With GGA-PBE, we obtain for NbTaC2 in P-6 (at a pressure of 7.5 GPa) a near-Fermi-level density of states (DOS, window half-width ≈ 0.4 eV) of 0.520 states/eV per atom.